Computed values

| Crystal | Space group | System | Functional | ⁶⁹Ga quadrupole coupling constant [MHz] | η_Q | ∫(ρ↑ − ρ↓) dV over the atom's Voronoi cell [electrons] | s-orbital spin population in the atom's PAW sphere [electrons] | PAW-sphere p spin population of the atom [electrons] | Atomic d spin population ρ_d (PAW sphere) [electrons] |
|---|---|---|---|---|---|---|---|---|---|
| wurtzite GaN | P63mc | Fe on Ga's site next to Sc on Ga's site, charge 0, spin 5/2, about C1 symmetry, nucleus: Ga with 4 N at 1.94 to 1.95 Å, 3.16 Å from the atom with the most spin, mean of 2 alike | HSE06 | 2.71 | 0.59 | 0.009 | 0.002 | 0.004 | 0.004 |